Calculated properties

[B3PW91] CuAlAs2P2 (space group C2): calculated minimum direct band gap = 2.273 eV
[DFT-PBE] AlGaSc₂O₆ (space group Cm): electron band mass = 0.46 mₑ
[PBE+D3(BJ)] VFeS₂Se₂ (space group P6̄m2): unit-cell edge length a = 3.216 Å, lattice parameter c = 11.61 Å, crystal density = 5.250 g/cc, mean NN distance = 2.367 Å
[DFT-PBEsol] Cs2InSbBr6 (space group Fm-3m) (remark: doubtful): longitudinal wave velocity of the polycrystalline aggregate = 2.573 km/s, isotropic aggregate V_S = 1.292 km/s, Debye characteristic temperature from elastic data = 128.2 K
[DFT-r2SCAN] NbTaSe₅ (space group Cmcm), at 2 GPa: density of electronic states g(E) within roughly 0.4 eV on either side of the Fermi level = 0.452 states/eV per atom
[HSEsol] Sb2STe2 (space group R3m): calculated minimum direct band gap = 0.671 eV
[DFT (LDA)] MnFe3 (space group Cmmm): min. optical phonon freq. at Γ (imag. as negative) = 125.0 1/cm
[DFT-PBE] infinite-layer CuSrO₂: average volume per atom = 13.6 Å3/atom